## orthorhombic NiSe2 (100), 9.7 Å thin film
r2SCAN results
average DOS within approximately ±0.2 eV of the Fermi level: 0.743 states/eV per atom

## CoRu4Mo (11-20) [No. 187], 8.1 Å thin film
HSE06 results
remark: doubtful
E_vac − E_F: 4.18 eV

## AlTiZrSc [No. 129], neutral zirconium-on-aluminum antisite, supercell of 32 atoms
r2SCAN+SOC results
average DOS within approximately ±0.4 eV of the Fermi level: 1.042 states/eV per atom

## HfTiCu [P4/mmm], Zr substituting for Hf, 1 in 8
SG4 results
average DOS within approximately ±0.4 eV of the Fermi level: 0.727 states/eV per atom

## D022 Al3V [No. 139], cobalt atom occupying a vanadium lattice site, 1-in-9 replacement
LAK results
average DOS within approximately ±0.4 eV of the Fermi level: 0.257 states/eV per atom

## GaCuSiSe4 [No. 82], neutral silicon-site vacancy, supercell of 35 atoms
DD-RSH-CAM results
calculated largest E_g near the Fermi energy: 2.293 eV
calculated E_LUMO − E_HOMO: 2.293 eV

## Al4CO4 [No. 36], palladium atom occupying an aluminum lattice site (site 2 of 3), 1-in-24 replacement
HSE06 results
calculated largest E_g near the Fermi energy: 2.067 eV
calculated E_LUMO − E_HOMO: 2.067 eV
M_tot per cell: 1 μB
largest on-site spin moment: 0.634 μB

## TiSn2Pt2Se10, neutral Se vacancy (next to 1 Pt and 2 Sn) in a sheet, 30-atom cell, from the pure elements
TM results
remark: doubtful: it includes the strain energy of another functional's geometry
defect formation enthalpy ΔH_f: 1.90 eV